Calculations on Zr2TiCo3Cu6 (Fmmm) with optB86b-vdW yield a density of states within about 0.4 eV of the Fermi level of 0.400 states/eV per atom.
With r2SCAN-L, we obtain for NbW3S3Se5 (P3m1) (+2% biaxial strain in the (0001) plane) a density of states within about 0.4 eV of the Fermi level of 0.246 states/eV per atom.
Calculations on Ta2Ag9Ni (P4/mmm) with r²SCAN (remark: doubtful) yield a density of states within about 0.4 eV of the Fermi level of 0.774 states/eV per atom.
With vdW-DF2, we obtain for VFe5S8 (Pm) (ε_biax = -0.8% in the (001) plane) a density of states within about 0.4 eV of the Fermi level of 0.749 states/eV per atom.
With LAK, we obtain for Hf4CoP (P4/mcc) a density of states within about 0.4 eV of the Fermi level of 0.810 states/eV per atom.
With HSE, we obtain for Ir7Ni5 (Pmm2) (on the lattice of Co7Ni5) a density of states within about 0.4 eV of the Fermi level of 0.732 states/eV per atom.
Calculations on FeMnCo2Ni8 (P-31m) with HSE yield a density of states within about 0.4 eV of the Fermi level of 0.332 states/eV per atom, a spin polarisation near the Fermi level of -36.94 % and a largest spin moment on one atom of 3.828 μB.
Calculations on Fe2Ni9As (P4/mmm) (external pressure of 2.5 GPa) with optPBE-vdW yield a density of states within about 0.4 eV of the Fermi level of 0.945 states/eV per atom, a spin polarisation near the Fermi level of -47.96 % and a largest spin moment on one atom of 2.901 μB.
With GGA-PBEsol, we obtain for NbMo2O6 (P42/mnm) (-3% biaxial strain in the (100) plane) a density of states within about 0.4 eV of the Fermi level of 0.412 states/eV per atom, an energy relative to the unstrained cell of 15.69 meV/atom and a mean in-plane stress, positive in tension of -7.601 GPa.
Calculations on silver(II) hexafluoroantimonate (P-1) (ε_biax = -1.6% in the (001) plane) with HSE06+D3(BJ) (remark: doubtful: the average over energy may be far from the value at the Fermi level itself, and can even change the other way) yield a density of states within about 0.4 eV of the Fermi level of 0.172 states/eV per atom.
Calculations on Pt4ZnO8 (R-3m) (on the lattice of Ni4ZnO8) with WC yield a density of states within about 0.4 eV of the Fermi level of 0.476 states/eV per atom.
With GGA-PBEsol, we obtain for LaCoGe (P4/nmm) (non-spin-polarized) a density of states within about 0.4 eV of the Fermi level of 0.899 states/eV per atom and an energy relative to the ferromagnetic start of 21.90 meV per Co atom.
With HSE, we obtain for Sc3Hf2ZrRu3Ir3 (Imm2) (ε_biax = -1.5% in the (010) plane) a density of states within about 0.4 eV of the Fermi level of 0.173 states/eV per atom.
With rev-vdW-DF2+SOC, we obtain for Fe3PtNi2 (Pmma) a density of states within about 0.4 eV of the Fermi level of 0.859 states/eV per atom, a largest spin moment on one atom of 2.694 μB and a largest orbital moment on one atom, in size of 0.064 μB.
Calculations on Hf3TiBi2As2 (P-6m2) with GGA-PBEsol yield a density of states within about 0.4 eV of the Fermi level of 0.358 states/eV per atom, a highest zone-centre vibration of the computed cell of 279.2 cm⁻¹ and an energy relative to the P3m1 order of 1.748 meV/atom.
Calculations on MgSc5Mn3Ni3 (Imm2) with optPBE-vdW yield a density of states within about 0.4 eV of the Fermi level of 1.236 states/eV per atom, a spin polarisation near the Fermi level of -51.84 % and a largest spin moment on one atom of 2.684 μB.